Calculated properties

a-Si3N4 with 4.3 NH2/nm² and 4.3 NH/nm², reaction N-H* + Ru(EtCp)2 → N-Ru(EtCp)* + EtCpH (Ru(EtCp)2 = bis(ethylcyclopentadienyl)ruthenium) at a full inhibitor layer of butyltrihydroxysilane (bound by Si(nBu)(OH)3 + NH2* → SiC4H11O3* + NH3; 3.4 per nm²), less one molecule per cell,, 1.16 nm² cell; r2SCAN+rVV10 (remark: an unconfirmed saddle; one patch of a glass that a learned potential made; the reference layer relaxed to a lower form; the slab has a lower form); Bader charge on the reacting N atom in the transition state: -1.60 e; Bader charge on the reacting H atom in the transition state: 0.33 e; Bader charge on the reacting Ru atom in the transition state: 0.76 e; Bader charge on the reacting C atom in the transition state: -0.13 e